DFT results

MgAl10O15 (space group P3) by DFT (r2SCAN) → D_calc 3.64 g/cm³, cohesion energy 6.19 eV atom⁻¹
Li2YAu4 (space group I4/mmm) by DFT (r2SCAN) → D_calc 11.59 g/cm³, energy relative to the most stable decomposition products 5 meV per atom, cohesion energy 3.69 eV atom⁻¹, Fermi-level density of states 0.43 per eV per atom
Co2Ni (space group P-3m1) by DFT (r2SCAN) → D_calc 9.20 g/cm³, energy relative to the most stable decomposition products 39 meV per atom, cohesion energy 4.69 eV atom⁻¹, Fermi-level density of states 0.82 per eV per atom
Ti8Sn15MoO48 (space group Cmm2) by hybrid DFT (HSE06) → D_calc 6.12 g/cm³
La4Zn2O (space group I4/mmm) by r²SCAN+rVV10 → D_calc 6.27 g/cm³, energy relative to the most stable decomposition products 43 meV per atom, cohesion energy 4.35 eV atom⁻¹, Fermi-level density of states 0.42 per eV per atom
Ag2FeS3 (space group Cc) by DFT (r2SCAN) → D_calc 4.76 g/cm³, energy relative to the most stable decomposition products 84 meV per atom, cohesion energy 3.46 eV atom⁻¹, Fermi-level density of states 0.50 per eV per atom
Co2NiBeSi4 (space group R-3m) by DFT (r2SCAN) → D_calc 5.32 g/cm³, energy relative to the most stable decomposition products 32 meV per atom, cohesion energy 4.98 eV atom⁻¹, Fermi-level density of states 0.30 per eV per atom
Hf2NbN3 (space group I4/mmm), spin-paired calculation by DFT (r2SCAN) → D_calc 11.99 g/cm³, cohesion energy 7.28 eV atom⁻¹, Fermi-level density of states 0.30 per eV per atom
CuInHfS4 (space group Imma) by r²SCAN+rVV10 → D_calc 5.67 g/cm³, energy relative to the most stable decomposition products 16 meV per atom, cohesion energy 4.80 eV atom⁻¹
Ti8Ge16O47Se (space group P1) by hybrid DFT (HSE06) → D_calc 4.21 g/cm³
Sr2CoVAsO3 (space group P4/nmm) by DFT (r2SCAN) → D_calc 5.75 g/cm³, energy relative to the most stable decomposition products 10 meV per atom, cohesion energy 5.26 eV atom⁻¹, Fermi-level density of states 0.42 per eV per atom
LaB2 (space group P6/mmm) by DFT (r2SCAN) → D_calc 6.42 g/cm³, cohesion energy 5.70 eV atom⁻¹, Fermi-level density of states 0.587 per eV per atom